Calculated properties

## hydroxylated monoclinic HfO2 (-111) facet with 2.3 terminal OH and 2.3 μ-OH groups per nm², surface Hf atom (bonded to 6 O, and to O of the adsorbate; 1.8 Å below the adsorbate-free surface's top heavy atom) beside intact adsorbed BuOH, coverage 0.76 per nm²
r²SCAN ΔSCF on r²SCAN+rVV10 geometries results
remark: its lab check passed, but had no case like this; its calibration, in a metal, may not carry over; less sure for a transition metal in a compound
binding energy E_b of the hafnium 4f7/2 level with respect to the vacuum level of the surface without adsorbates (calibrated to one measured line): 21.47 eV